Calculated properties

Within DFT (PBE), Ti2NbN3 (001) (I4/mmm, #139) (d_slab = 6.5 Å) is found to have a ⟨dNN⟩ of 2.093 Å, a slab thickness between the outermost nuclei of 4.509 Å and a minimum atomic pair distance r_min of 2.018 Å. Within DFT (r2SCAN), CdMgTe2 (11-20) (P3m1, #156) (d_slab = 11.4 Å) is found to have a valence band maximum below the vacuum level of 5.85 eV. Within PBE+D3(BJ), PdTa2S2Se4 (C2/m, #12) is found to have an average volume per atom of 20.6 Å³ per atom. Pb2STe (11-20) (R-3m, #166) (d_slab = 8.7 Å) was studied in hybrid DFT (HSE06), where its conduction band minimum below the vacuum level equals 3.41 eV. BaAu5 (P6/mmm, #191) was studied in DFT (PBEsol), where its DOS within ~0.4 eV of EF equals 0.393 states/eV per atom. A 2D sheet of Sn2GeSe6 was studied in PBE+D3(BJ), where its valence band maximum below the vacuum level equals 5.75 eV. A neutral N monovacancy (next to 1 Si) in Zr3Si3N8 (R3, #146) (28 atoms per supercell, pure elements as reference) was studied in SevenNet-l3i5 (machine-learned potential), where its ΔEf equals 3.32 eV. Within PET-MAD-S 1.6 (machine-learned potential), the (10-10) surface of Ti2CN (P-3m1) (7.8 Å film) is found to have an E_surf of 2.71 J/m².